## the reaction NiCp(NO)* → Ni(cyclo[CCHCHCHCH])(NO)* + H* on Ni/Si-terminated NiSi(111) precovered with 2.6 Si per nm², 1.16 nm² cell
rev-vdW-DF2 results
C-H bond length in the transition state (breaking bond): 1.59 angstrom
absolute value of the transition-state imaginary frequency, frozen slab: 961 cm⁻¹
net Bader charge of the adsorbate at the transition state: -2.39 e
change in forward activation energy on including zero-point energy: -0.19 eV